Simulation summary

SevenNet-l3i5 (machine-learned potential) gives ordered Hf0.25Ti0.75Si2 (C222) (under biaxial strain of +2% in the (001) plane) an energy relative to the unstrained structure of 9.833 meV per atom and an average of the two in-plane principal stresses (tension taken as positive) of 5.208 GPa. MACE-MPA-0 (machine-learned potential) gives ordered Ga0.25Al0.75N (R-3m) (under biaxial strain of -0.75% in the (11-20) plane) an energy relative to the unstrained structure of 1.747 meV per atom and an average of the two in-plane principal stresses (tension taken as positive) of -4.356 GPa. DFT (PBEsol) predicts that chalcopyrite CuInSe2 (I-42d) (+1% biaxial strain in the (001) plane) has an energy relative to the unstrained structure of 0.836 meV per atom and an average of the two in-plane principal stresses (tension taken as positive) of 0.597 GPa. PET-OMat-S (machine-learned potential) gives Ba2HfO4 (I4/mmm) (uniaxial [001] strain of -2%) an energy relative to the unstrained structure of 3.487 meV per atom and an axial stress under uniaxial loading (tensile positive) of -3.363 GPa. DFT (r2SCAN) predicts that SnC (R3m) (under biaxial strain of +0.75% in the (0001) plane) (remark: doubtful: it includes the strain energy of another functional's geometry) has an energy relative to the unstrained structure of 5.597 meV per atom. DFT (PBE) predicts that YGaAl4N6 (Cm) (+0.5% biaxial strain in the (001) plane) has an energy relative to the unstrained structure of 0.593 meV per atom and an average of the two in-plane principal stresses (tension taken as positive) of 1.635 GPa. AM05 gives ScCdInO4 (R3m) (+1.6% biaxial strain in the (0001) plane) an energy relative to the unstrained structure of 5.665 meV per atom and an average of the two in-plane principal stresses (tension taken as positive) of 3.876 GPa. PET-MAD-S 1.6 (machine-learned potential) gives AlCu (P21/m) (under biaxial strain of +1% in the (010) plane) an energy relative to the unstrained structure of 1.403 meV per atom and an average of the two in-plane principal stresses (tension taken as positive) of 1.637 GPa.